According to PBEsol, tetragonal TaCo2Ni (No. 123) has an elastic constant C12 of 174.4 GPa, an elastic constant C13 of 203.4 GPa, an elastic constant C33 of 381.8 GPa, an elastic constant C44 of 177.8 GPa, a largest spin moment on one atom of 0.395 μB and a Poisson's ratio (Hill average) of 0.273.
At the PBEsol level, tetragonal Co2FeSn (No. 123) shows an elastic constant C12 of 65.48 GPa, an elastic constant C13 of 174.6 GPa, an elastic constant C33 of 233.3 GPa, an elastic constant C44 of 116.9 GPa, a largest spin moment on one atom of 2.834 μB and a Poisson's ratio (Hill average) of 0.335.
At the BEEF-vdW level, hexagonal KGaGe (No. 194) shows an elastic constant C12 of 19.89 GPa, an elastic constant C13 of 4.93 GPa, an elastic constant C33 of 34.54 GPa, an elastic constant C44 of 10.54 GPa, a Poisson's ratio (Hill average) of 0.207 and a longitudinal speed of sound in a polycrystal of 3.829 km/s.
At the r2SCAN level, TiAg2Au (I4/mmm) (remark: doubtful: it relaxed to a cell whose proportions differ from the given one's by over 8%) shows an elastic constant C12 of 123.0 GPa, an elastic constant C13 of 95.98 GPa, an elastic constant C33 of 117.4 GPa, an elastic constant C44 of 47.56 GPa, a largest spin moment on one atom of 1.126 μB and a Poisson's ratio (Hill average) of 0.354.
According to PBEsol, tetragonal Mg2TiCd (No. 123) (remark: not the ground state) has an elastic constant C12 of 56.58 GPa, an elastic constant C13 of 56.71 GPa, an elastic constant C33 of 83.75 GPa, an elastic constant C44 of 55.96 GPa, a largest spin moment on one atom of 0.540 μB and a Drude plasma energy (mean over directions) of 3.987 eV.
At the PBEsol level, rhombohedral LaFe2Si (No. 166) shows an elastic constant C12 of 100.5 GPa, an elastic constant C13 of 49.72 GPa, an elastic constant C33 of 155.4 GPa, an elastic constant C44 of 22.42 GPa, a largest spin moment on one atom of 1.373 μB and a Poisson's ratio (Hill average) of 0.318.
At the PBEsol level, Ni2Au (I4/mmm) shows an elastic constant C12 of 160.7 GPa, an elastic constant C13 of 186.2 GPa, an elastic constant C33 of 207.1 GPa, an elastic constant C44 of 109.2 GPa, a largest spin moment on one atom of 0.564 μB and a Poisson's ratio (Hill average) of 0.366.
According to PBEsol, tetragonal Pd2Ni (No. 139) has an elastic constant C12 of 127.3 GPa, an elastic constant C13 of 182.5 GPa, an elastic constant C33 of 254.2 GPa, an elastic constant C44 of 113.7 GPa, a largest spin moment on one atom of 0.870 μB and a Poisson's ratio (Hill average) of 0.336.